Computed values

LAK on r2SCAN geometries run on amorphous InGaZnO₄ with a low mass density of 4.75 g cm⁻³, O atom (bonded to 3 In and 1 Zn; 2.61 Å from the defect) at an O vacancy (charge +2; the missing O was bonded to 2 In and 1 Ga; nearest metals Ga at 2.1 Å, In at 2.3 Å, In at 3.2 Å, In at 3.2 Å and Zn at 4.0 Å) (remark: such values missed their lab check; a learned potential made the glass; includes a lasting rearrangement of the glass) finished: oxygen-17 quadrupolar coupling C_Q = -2.83 MHz
DFT-r2SCAN run on orthorhombic dinickel silicide (Pnma), molybdenum interstitial migration, lattice parameters b < a < c finished: Bader charge on Mo in the most stable configuration = 0.54 e, local magnetic moment on Mo in the most stable configuration = 0 μB, defect relaxation volume in the ground state = 24.9 Å^3, minimum Mo-Si distance in the ground state = 2.43 Å, minimum Mo-Ni distance in the ground state = 2.63 Å
DFT-HSE06 run on cubic gallium aluminum phosphide (Ga₃AlP₄) (P4̄3m), platinum incorporated on the gallium sublattice (PtGa), ordered phase of the alloy finished: nearest-neighbour Pt–P distance, charge state -3 = 2.31 Å, off-center displacement of Pt (charge state -3) = 0.01 Å
r2SCAN+rVV10 run on polar orthorhombic HfO₂ (space group Pca2_1) with 6.25% of the cations replaced by Al and 6.25% by Nb, ε = -2% (biaxial), (001) film, Hf₂₈Al₂Nb₂O₆₄ SQS supercell, uniform P reversal, spacer and polar layers trading places (remark: this method missed its lab check; real films switch at far lower fields) finished: intrinsic coercive field from the maximum slope of the switching path, forward = 17.8 MV/cm, ideal coercive field from the steepest point of the switching energy profile, backward = 16.6 MV/cm
r2SCAN with semicore states run on amorphous In-Zn oxide (In:Zn = 5:1), In atom (bonded to 6 O at 2.12 to 2.25 Å), defect-free, quenched sample 4 (remark: such values missed their lab check, which had only other elements; a learned potential made the glass) finished: quadrupole coupling constant C_Q of ¹¹⁵In = 172 MHz
DFT-r2SCAN run on a Ge dangling bond (backed by three Ge) near the interface of GeO2 on Ge(001), 1.5 Å into the Ge from interface 2, total charge 0, reaction: Ge• + H2O → Ge-OH + H (remark: one path at one site in one model; the end is hardly a minimum; the climb out of an intermediate well exceeds this barrier; more than one step, with one saddle converged; not checked against measurements) finished: barrier height for the reverse reaction = 0.01 eV
LC-ωPBE-D3(BJ)/SMD//B3LYP-D4 run on Si–O bond cleavage by aqueous H₂F₃⁻ at Si(OH)₂-O in the Si(OH)₂O(SiH₂O) ring (a cluster model of strained SiO₂), 3 additional explicit water molecules, 1 M etchant, associative mechanism (remark: this method missed its lab check; the change with temperature is unreliable) finished: log10 of the Eyring rate constant per bond (s⁻¹) at 80 °C and 1 M etchant = 6.7
PBEsol on r2SCAN geometries run on amorphous W₅₀Si₂₀N₃₀ with one added Pt atom, geometry-optimized from the largest cavities, site average (remark: the same calculation in r2SCAN missed its lab check; a learned potential made the glass; single hops understate the barrier to diffusion) finished: Em of the easiest single hop = 1.57 eV, saddle-point solution energy of the lowest-barrier hop vs. bulk Pt = 1.34 eV
a mean-field microkinetic model on optB88-vdW//rev-vdW-DF2 (worse than guessing on published processes) run on thermal ALD of molybdenum on Mo(110) from molybdocene dichloride, then H₂, doses: 10 Pa for 2 s then 100 Pa for 10 s, with 5 s purges (remark: this model missed its lab check; the precursor already loosens a ligand as it lands; the model has no sink for the precursor's carbon, so any that stays limits growth; no growth of Mo, with solid C favoured; that may be false, as this functional puts deposition too far uphill) finished: net growth per cycle of molybdenum at a deposition temperature of 100 °C = 0.00 atoms/nm², net growth per cycle of molybdenum at a deposition temperature of 200 °C = 0.00 atoms/nm², net growth per cycle of molybdenum at a deposition temperature of 300 °C = 0.00 atoms/nm², net growth per cycle of molybdenum at a deposition temperature of 400 °C = 0.00 atoms/nm²
LC-ωPBE-D3(BJ)/SMD//B3LYP-D4 run on the aqueous cleavage of the Si-O bond of Si(OSiH3)F2-OSiH3 (a cluster model of SiO2) by HF2⁻, 6 further explicit waters, etchant at 1 mol/L, associative path (remark: this method missed its lab check; in ωB97M-V/SMD it lies below a neighboring minimum, so is no barrier from that side) finished: free energy of the third activated complex (H transfer) relative to the sum of the individual reactant free energies at 25 °C = -0.8 kJ mol⁻¹
rev-vdW-DF2 run on SiCl₂CH₃ adsorbed on the (010) surface of NiSi with mixed Ni/Si termination (lattice parameters b < a < c) finished: shortest bond between an Si atom of the adsorbate and an Si atom of the surface = 2.35 Å, nearest surface Ni distance from adsorbate Cl = 2.53 Å, C–H bond length in the adsorbate = 1.10 Å, C–Si bond length in the adsorbate = 1.86 Å, d_max(Si-Cl) within the adsorbate = 2.14 Å
RPBE run on single Ta adatom on bare CoSi2(111), ending in a Si-Co-Si trilayer (remark: the same calculation in r2SCAN+rVV10 missed its lab check on barriers) finished: activation energy for adatom hopping along the easiest direction = 2.333 eV
RPBE run on Al diffusion along the Cu(111)/Ti(0001) coincidence interface, heterointerface cell of 4:3 surface cells at 30°, Ti lattice strained to fit by -0.6% and -0.6% (remark: the same calculation in r2SCAN missed its lab check; an idealized interface; may depend on the cell's width) finished: segregation energy relative to the most stable site in bulk Cu (negative = favourable) = -0.05 eV
LAK on r2SCAN geometries run on amorphous In-Ga-Zn-O (In:Ga:Zn = 1:4:1), H on metal at an O vacancy holding two H (charge 0) (remark: such values missed their lab check, which had only other elements; a learned potential made the glass; some sites include a lasting rearrangement of the glass) finished: ²H nuclear quadrupole coupling constant C_Q (mean absolute value, 16 sites) = 0.072 MHz, lowest absolute value of C_Q(²H) across 16 sites = 0.041 MHz, ²H nuclear quadrupole coupling constant C_Q (absolute value, maximum over 16 sites) = 0.100 MHz, site-to-site variation in the absolute ²H quadrupole coupling constant C_Q (1σ, 16 sites) = 0.017 MHz, average of abs(C_Q) for hydrogen-2 over the 6 sites where it is bound to 1 Ga = 0.078 MHz, size of the quadrupole coupling C_Q of ²H, mean over the 3 sites where it's bonded to 1 Ga and 1 Zn = 0.072 MHz
DFT-r2SCAN run on amorphous In-Ga-Zn-O (In:Ga:Zn = 1:3:2), O atom (bonded to 1 Ga and 2 Zn; 3.39 Å from the defect) at an O vacancy (charge 0; the missing O was bonded to 3 Ga; nearest metals Ga at 1.6 Å, Ga at 2.5 Å, Zn at 2.6 Å, Ga at 2.6 Å and Ga at 3.3 Å) (remark: not checked against measurements; a learned potential made the glass; with the core hole its sign may differ) finished: initial-state O 1s core-level shift (CLS) from the mean O binding energy in the defect-free film = -0.30 eV, initial-state O 1s core-level binding energy shift relative to the same atom in the defect-free structure = -0.04 eV
r2SCAN+rVV10 run on 3-atom Nb cluster on H-covered Si(100)-(2×1), each dimer atom bearing one H, putative ground state, reactive adsorption included (remark: an atom lies within the surface; it reacts with the surface, and a lower structure may well be missing) finished: shortest Nb-Nb internuclear distance in the cluster = 2.57 Å, closest contact with a surface H atom = 1.86 Å, Σq_Bader over the cluster atoms = 3.17 e, ms of the cluster (Hirshfeld, net) = 0.4 μB, adhesion energy of the cluster to the support, without cluster relaxation energy (positive = attractive) = 9.96 eV